1. AuPtRuV (Pmmm, orthorhombic), biaxial ε∥ = +3%, (100) plane: rev-vdW-DF2 N(E) within ~0.2 eV of EF 0.998 states/eV per atom, average vF 2.675 10⁵ m/s, spin polarization P close to the Fermi level 46.50 %, max. atomic spin moment ms 0.811 μB, strain energy per atom 22.73 meV atom⁻¹, mean in-plane stress σ∥ (positive = tensile) 7.745 GPa
2. Zn2PtZr (Cmcm, orthorhombic): DFT-LDA N(E) within ~0.2 eV of EF 0.346 states/eV per atom
3. Ga2ZnAu2 (P-3m1, trigonal): HSE06 hybrid DFT N(E) within ~0.2 eV of EF 0.139 states/eV per atom, VRH shear modulus G 37.62 GPa, Hill Young's modulus EH 100.2 GPa, elastic stiffness coefficient c11 133.9 GPa, elastic stiffness coefficient c12 67.26 GPa, elastic stiffness coefficient c13 76.56 GPa
4. ordered TiSb0.5P0.5 (P63/mmc, hexagonal): DFT-LDA N(E) within ~0.2 eV of EF 0.344 states/eV per atom
5. W2RuNi (Pmm2), +2% uniaxial strain along [001], other dimensions held: revTPSS (remark: doubtful: the average over energy may be far from the value at the Fermi level itself, and can even change the other way) N(E) within ~0.2 eV of EF 0.953 states/eV per atom
6. Ba2O (P4/nmm, tetragonal): r2SCAN meta-GGA N(E) within ~0.2 eV of EF 0.533 states/eV per atom
7. GaBAsSb (Pmm2, orthorhombic): OFR2 N(E) within ~0.2 eV of EF 0.034 states/eV per atom
8. Ir2Zr2La (I4/mmm, tetragonal), at a pressure of 2 GPa: MS2 N(E) within ~0.2 eV of EF 0.730 states/eV per atom